First-principles data

wurtzite AlN with Mg on 16.7% of the cation sites and Hf on 16.7% of the cation sites, (0001) film at +3% biaxial strain, one quasi-random Al32Mg8Hf8N48 cell, uniform polarization reversal through the layered hexagonal structure by r²SCAN+rVV10 (remark: this method missed its lab check; real films switch at far lower fields) → forward-switching intrinsic E_c, from the steepest gradient of the energy–polarization path 11.1 MV/cm, intrinsic coercive field from the maximum slope of the switching path, backward 10.4 MV/cm
amorphous indium-gallium oxide (1:1 In:Ga), O atom (bonded to 2 In and 2 Ga; 3.32 Å from the defect) at an O vacancy holding one H (charge +1; as H on metal; the missing O was bonded to 1 In and 2 Ga; nearest metals Ga at 1.6 Å, In at 2.1 Å, Ga at 2.1 Å, In at 3.5 Å and Ga at 3.7 Å) by r2SCAN meta-GGA (remark: such values missed their lab check; a learned potential made the glass; the sign means little, as η is near 1) → ¹⁷O quadrupolar coupling constant C_Q 2.47 MHz, η_Q 0.98
SiH₂I adsorbate on Si-terminated TaSi₂(101̄2) bearing 6.5 I atoms nm⁻², A = 1.53 nm² by RPBE//rev-vdW-DF2 (remark: the same calculation in rev-vdW-DF2 missed its lab check on clean surfaces; the surface itself rearranges; the layer rearranges into a higher form than its reference, and a lower one may exist; the search may have missed a lower arrangement of the layer) → ΔE_f (vs. SiH₄(g), HI(g), H₂(g)) 1.03 eV, ΔΔE_ads vs. clean surface (positive = weaker binding) 2.01 eV
amorphous In-Zn oxide (In:Zn = 1:2), O atom (bonded to 1 In and 3 Zn at 1.95 to 2.21 Å), defect-free, quenched sample 5 by r2SCAN meta-GGA (remark: such values missed their lab check; a learned potential made the glass) → ¹⁷O quadrupolar coupling constant C_Q -1.76 MHz, η_Q 0.57
In-Ga-Zn oxide (amorphous, 2:1:1 metal atomic ratio), O atom (neighbours Zn at 1.97 Å (which has 4 O), In at 2.09 Å (5 O), In at 2.16 Å (4 O), In at 2.39 Å (6 O); 3.8 Å from the defect) at an O vacancy (charge +1; the missing O was bonded to 2 In, 1 Ga and 1 Zn; nearest metals Ga at 2.2 Å, Zn at 2.2 Å, In at 2.4 Å, In at 2.7 Å and In at 3.2 Å) by LAK on r²SCAN geometries (remark: a learned potential made the glass; this form is never the stable one in HSE06) → s-projected atomic spin population (PAW sphere) 0.012 electrons, p component of the local spin magnetization in the PAW sphere 0.113 electrons
clean α-quartz SiO₂(0001) terminated with Si–O–Si bridges, reaction NH3 → NH2* + H* (dissociative adsorption), simulation cell of area 1.44 nm² by transition-state theory on HSE06-D3(BJ)//r²SCAN+rVV10 with a CCSD(T) cluster correction (remark: r2SCAN+rVV10 missed its lab check on barriers; another bond may react more easily; may be largely strain; the saddle may be that of another motion) → lg(r/s⁻¹) per vacant site for reaction from the gas phase at 100 °C and 1 Torr -28.2, lg(r/s⁻¹) per vacant site for reaction from the gas phase at 200 °C and 1 Torr -21.8, lg(r/s⁻¹) per vacant site for reaction from the gas phase at 300 °C and 1 Torr -17.6, lg(r/s⁻¹) per vacant site for reaction from the gas phase at 400 °C and 1 Torr -14.6
the gas-phase protolysis SiHCl3 + CH3SH → SiHCl2SCH3 + HCl by r²SCAN-D4//ωB97X-D3(BJ) → Δ_rH(298 K) 28.3 kJ mol⁻¹
clean Ge(111)-2×2 with adatoms, reaction H2S(g) → SH* + H* (dissociative adsorption; SH goes to the Ge adatom and H to the Ge rest atom) at an adatom and the nearest rest atom (bare Ge and bare Ge), 1.66 nm² cell by transition-state theory on RPBE//r²SCAN+rVV10 (remark: r2SCAN+rVV10 missed its lab check on barriers) → log rate (base 10, s⁻¹ per free site) with the gas at 1 Torr as the initial state, at 300 °C -0.9, log rate (base 10, s⁻¹ per free site) with the gas at 1 Torr as the initial state, at 400 °C -0.4, log rate (base 10, s⁻¹ per free site) with the gas at 1 Torr as the initial state, at 500 °C 0.0
elementary step HCOOH* → HCO* + OH* over Ru(0001) in the presence of 2.0 preadsorbed CH₂CHCHCH₂ species per nm², A = 1.02 nm² by harmonic transition-state theory on rev-vdW-DF2 (remark: this method missed its lab check on clean surfaces' barriers) → log10 k_fwd (s⁻¹) at 200 °C 9.1, log10 k_fwd (s⁻¹) at 300 °C 9.7, log10 k_fwd (s⁻¹) at 400 °C 10.1
single oxygen vacancy with an added SH unit near the amorphous Al₂O₃/amorphous InGaZnO₄ heterointerface, at a depth of 0.6 Å in amorphous Al₂O₃ from interface 1 by HSE06 hybrid DFT (remark: one site in one model; shallow levels aren't counted; the passivant doesn't stay bonded at the defect; the defect moves or rebonds away from this site; includes a wider rearrangement of the stack; a more oxidized form may be more stable; its depth differs with its charge) → equilibrium trap charge state with E_F at E_v of a-InGaZnO₄ 5 e
bare α-Al2O3(0001), surface O atom (bonded to 3 Al, and to Ti of the adsorbate; 0.1 Å below the adsorbate-free surface's top heavy atom; one of 3 alike) beside intact adsorbed Ti(OMe)4, coverage 0.73 per nm² by r²SCAN on r²SCAN+rVV10 geometries → Bader charge on O in the ground state -1.58 e, q_Bader(O) with the core hole (hole charge included) -0.93 e, max–min spread in initial-state O 1s chemical shifts among like atoms 0.22 eV
monoclinic HfO2(001) on amorphous SiO2, O atom (bonded to 1 H at 0.98 Å, 1 Si at 1.67 Å and 1 Hf at 2.39 Å; bonded to the added H; 0.8 Å into the amorphous SiO2 from the interface) at interstitial H (charge +1; 1.7 Å into the amorphous SiO2 from the interface) in a stack by HSE06 ΔSCF (remark: atoms' shifts narrowly missed their lab check; one small model of the interface; includes this model's interface dipole) → E_B(O 1s) − mean E_B(O 1s, interior of defect-free monoclinic HfO₂) 3.41 eV
bare AlN(10-10), surface N atom (bonded to 3 Al, and to C of the adsorbate; 0.1 Å above the adsorbate-free surface's top heavy atom) beside intact adsorbed W(CO)6, coverage 1.08 per nm² by PBEsol ΔSCF on r²SCAN+rVV10 geometries (remark: its lab check passed, but had no case like this; at best metastable, as a reacted form is lower; a bond of the surface opens) → N 1s core-level binding energy (CLBE, from the surface's pre-adsorption vacuum level, aligned to one measured peak) 402.71 eV, N 1s BE shift from the substrate signal 1.36 eV
Pt diffusion along the coincident-site Ru(0001)/TiN(111) heterointerface (Ti-terminated TiN), 16:13 surface unit cells, twist angle 13.9°, in-plane strain in TiN of 0.3% and 0.3% by RPBE (remark: the same calculation in r2SCAN missed its lab check; an idealized interface) → energy of Pt in the substitutional position above its ground-state configuration there 0.00 eV, relative stability of the Pt_Ru–V_Ru pair (energy above the most stable Pt state there) 1.48 eV
Mg and Sn co-doped wurtzite GaN (4.17% and 4.17% of cation sites, respectively), fully relaxed, single Ga₄₄Mg₂Sn₂N₄₈ SQS by r²SCAN+rVV10 → mean atomic charge of Mg from Bader analysis 1.70 e
the reaction SiH4* → SiH3* + H* on Rh(111) precovered with 2.5 Me-amd per nm², 1.57 nm² cell, Me-amd: N,N'-dimethylacetamidinate by harmonic transition-state theory on RPBE//rev-vdW-DF2 (remark: it may split as it lands; the path may rise further; only an estimate, as no saddle converged) → log10 k_fwd (s⁻¹) at 200 °C 5.7, log10 k_fwd (s⁻¹) at 300 °C 6.7, log10 k_fwd (s⁻¹) at 400 °C 7.4